Simulation summary

Within B3LYP, cadmium diarsenide (CdAs2) [I4_122] is found to have a calculated band gap of 1.36 eV. Measurements on it find a band gap of 1.0 eV (298 K).
Within HSE06@PBE, AlBN2 [P-4m2] (biaxial ε∥ = -2%, (110) plane) is found to have a calculated band gap of 4.27 eV.